Simulation summary

r²SCAN gives a neutral Cu vacancy in Y2NiCuC (P4/mmm) (30-atom cell) a near-Fermi-level density of states (DOS, window half-width ≈ 0.4 eV) of 0.589 states/eV per atom.
r²SCAN predicts that MgScAu2 (No. 194) has a near-Fermi-level density of states (DOS, window half-width ≈ 0.2 eV) of 0.613 states/eV per atom.
r²SCAN predicts that a neutral calcium vacancy defect (Vac(Ca)) (site 2 of 2) in Ca3YHf2As6 (No. 12) (36-site supercell) has a near-Fermi-level density of states (DOS, window half-width ≈ 0.4 eV) of 0.369 states/eV per atom.
PET-OMat-S (machine-learned potential) gives the (110) Pd4NiIn5 surface (No. 123) (film thickness 6.8 Å) a γ_surf of 0.7 J m-2.